| Formula | Space group | System | Method | Lattice thermal conductivity within one 100 nm grain (a) [W/(m K)] | Lattice thermal conductivity within one 100 nm grain (b) [W/(m K)] | Lattice thermal conductivity within one 100 nm grain (c) [W/(m K)] |
|---|---|---|---|---|---|---|
| nickel oxide Ni₉O₁₀ | P1̄, no. 2 | at T = 300 K | r2SCAN+U | 7.9 | 8.0 | 6.6 |